{"compound": "Ge₂SSe", "system": "neutral antisite S on the Ge sublattice (S(Ge)) (next to 1 S and 2 Se) in a sheet, cell size N_atoms = 32", "method": "DFT-PBE", "theoretical widest gap near the Fermi level [eV]": 0.557, "theoretical gap between filled and empty levels [eV]": 0.000}
{"compound": "rutile HfO₂", "method": "DFT (LDA)", "formation energy [eV/atom]": -3.9, "experimental value": "HfO2 (phase not stated): formation enthalpy -1145 kJ/mol (298 K)"}
{"compound": "NiAu (110)", "space_group": "P4/mmm", "system": "10.4 Å thick film", "method": "EAM (force field)", "surface energy [J/m2]": 1.3}
{"compound": "RuIr", "system": "(110)-oriented slab, ~8 Å thick ({100} of the parent cubic lattice), outermost Ir replaced by Ag", "method": "DFT-PBE", "density of states within about 0.2 eV of the Fermi level [states/eV per atom]": 1.218}
{"compound": "CaBeTiPb₂ (100)", "space_group": "P4/nmm", "system": "9.0 Å thick film", "method": "DFT-PBE", "mean distance to the nearest neighbour [Å]": 2.673, "distance between the film's outermost nuclei [Å]": 7.710, "shortest distance between two atoms [Å]": 2.443}
{"compound": "hafnon (HfSiO₄)", "method": "LAK", "formation energy [eV/atom]": -3.5, "experimental value": "formation enthalpy -2050.6 kJ/mol, or -3.5422 eV/atom (hafnon (zircon structure), 298 K, drop solution calorimetry)"}
{"compound": "CuAu-I GaAlAs₂", "method": "DFT-PBE", "lattice constant a [Å]": 4.069, "lattice constant c [Å]": 5.747}
{"compound": "MgZn₂O₃", "space_group": "P31m", "system": "neutral Zn vacancy defect (v(Zn)) (site 2 of 2), 36-atom supercell, referenced to the pure elements", "method": "DFT-PBEsol", "formation energy [eV]": 6.1}
{"compound": "h-ZrRuP", "space_group": "P-62m", "method": "WC", "density of states within about 0.4 eV of the Fermi level [states/eV per atom]": 0.531}
{"compound": "AlGa₅Se₆", "system": "free-standing 2D crystal", "method": "LAK", "remark": "doubtful: it includes the strain energy of another functional's geometry", "energy of mixing from GaSe and AlSe as such sheets [meV/atom]": -4.385}
{"compound": "Fe₃Pd (010)", "space_group": "Cmmm", "system": "4.2 Å thick film", "method": "DFT-PBE", "net magnetic moment [μB/atom]": 2.2}
{"compound": "InGaAsP (010)", "space_group": "Pmc2₁", "system": "14.3 Å thick film", "method": "PET-OMat-S (machine-learned potential)", "surface energy [J/m2]": 0.5}
{"compound": "half-Heusler NbRuSb", "space_group": "F-43m", "system": "(110) surface, 6.6 Å film", "method": "DFT-PBE", "surface energy [J/m2]": 1.8}
{"compound": "Sr₄As₂O (100)", "space_group": "I4/mmm", "system": "4.8 Å thick film", "method": "DFT-PBEsol", "theoretical smallest direct gap [eV]": 0.758}
{"compound": "Ni2AlSb", "space_group": "Pmn21", "system": "(100) surface, 3.9 Å film", "method": "DFT-PBE", "mean distance to the nearest neighbour [Å]": 2.401, "distance between the film's outermost nuclei [Å]": 2.660, "shortest distance between two atoms [Å]": 2.345}
{"compound": "CaGe₂", "space_group": "P3̄m1", "system": "Ti substituting for Ca (Ti(Ca)), sublattice concentration 1/9", "method": "DFT (LDA)", "remark": "doubtful", "substitution energy [eV]": 1.7}
{"compound": "AlOCl", "space_group": "Pmmn", "system": "N substituting for O (N(O)), sublattice concentration 1/8", "method": "PBE+D3", "net spin moment of the cell [μB]": 1, "largest spin moment on one atom [μB]": 0.660}
{"compound": "YSc2Ga2N5", "space_group": "R-3m", "system": "Al substituting for Ga, 1 in 6", "method": "r²SCAN+SOC", "remark": "doubtful: it includes the strain energy of another functional's geometry", "substitution energy [eV]": -2.1}
{"compound": "FeRu3", "space_group": "P63/mmc", "method": "PET-OMat-S (machine-learned potential)", "remark": "without LO-TO splitting", "highest zone-center phonon frequency [cm-1]": 255}
{"compound": "NbS₂", "space_group": "P6₃mc", "system": "free-standing 2D crystal, N = 4 layers", "method": "LDA (VWN)", "density of states within about 0.2 eV of the Fermi level [states/eV per atom]": 0.569}
{"compound": "KCl (110)", "system": "8.8 Å thick film", "method": "DFT (LDA)", "electron affinity [eV]": 1.1, "experimental value": "KCl (Fm-3m): electron affinity 0.38 eV (single crystal, additively coloured crystal with K colloids, 300-450 C, assuming metal work function 2.2 eV, electronic conductivity temperature dependence)"}
{"compound": "InGaAlSb₃ (010)", "space_group": "Cm", "system": "6.6 Å thick film", "method": "DFT-PBEsol", "ionization energy [eV]": 4.7}
{"compound": "Li6ZnGa2", "space_group": "C2/m", "method": "r²SCAN+D3(BJ)", "remark": "doubtful: it includes the strain energy of another functional's geometry", "formation energy [eV/atom]": -0.2}
{"compound": "Li₂NbBiO₆", "space_group": "R3̄", "method": "DFT-r2SCAN", "remark": "without LO-TO splitting", "highest zone-center phonon frequency [cm-1]": 773}